DFT results

(11-20)-oriented Al<sub>2</sub>B<sub>2</sub>P<sub>3</sub>Sb surface (space group R3m), film 3.7 angstroms in thickness by LDA (remark: doubtful: it includes the strain energy of another functional's geometry) -> surface energy σ 0.84 J/m2